Simulation summary

Formula  System  Method  Remark  Result
polar orthorhombic (space group No. 29) Hf<sub>0.5</sub>Zr<sub>0.5</sub>O<sub>2</sub> co-substituted with Al (12.5% of cation sites) and Ce (6.25% of cation sites) plus compensating O-site vacancies (3.12% of O sites)  zero stress, single Hf<sub>13</sub>Zr<sub>13</sub>Al<sub>4</sub>Ce<sub>2</sub>O<sub>62</sub> SQS, single domain, axis 1 ∥ long axis, axis 3 ∥ P (fluorite reference)  LDA  not checked against measurements; uncertain, as one strain is very soft  33 component of the piezoelectric strain tensor d -5.1 pm/V; 31 component of the piezoelectric strain tensor d 2.8 pm/V; 32 component of the piezoelectric strain tensor d -5.9 pm/V; 15 component of the piezoelectric strain tensor d 1.7 pm/V; 24 component of the piezoelectric strain tensor d 12.4 pm/V
polar orthorhombic (Pca21) Hf0.5Zr0.5O2 with Ge on 3.12% of the cation sites and uncompensated vacancies on 1.56% of the O sites  stress-free, one quasi-random Zr16Hf15GeO63 cell, single domain, axis 1 the long one and 3 along the polarization as counted from fluorite  r²SCAN+rVV10  not checked against measurements  33 component of the piezoelectric strain tensor d -2.8 pm/V; 31 component of the piezoelectric strain tensor d -2.6 pm/V; 32 component of the piezoelectric strain tensor d -2.8 pm/V; 15 component of the piezoelectric strain tensor d -4.9 pm/V; 24 component of the piezoelectric strain tensor d 7.5 pm/V; substrate-clamped piezoelectric response d33,f along c -4.47 pm/V